Simulation summary

We ran r2SCAN on Pb3CdTe4 [R-3m] and found that its electron effective mass is 0.14 m_e.
We ran r²SCAN+D3(BJ)-ATM on a neutral Ga-on-P antisite (Ga_P) in gallium phosphide (GaP) (32-atom supercell, P-rich conditions) (remark: doubtful: it includes the strain energy of another functional's geometry) and found that its E_f is 4.1 eV.
We ran r2SCAN on a neutral interstitial Cu atom (Cu_i) in cesium silver iodide (CsAg2I3) [Cmcm] (24-site supercell, all Δμ = 0 relative to the elemental phases) (remark: doubtful: it includes the strain energy of another functional's geometry) and found that its E_f is 2.3 eV.
When Er incorporated on the Ti sublattice (Er_Ti) in titanium dioxide (TiO2) [Imma] (doped at 1 in 10, biaxially strained by +3% in the (100) plane) is calculated with r2SCAN, the net μ_spin per cell is 4 μ_B and the highest spin moment of any atom is 3.287 μ_B.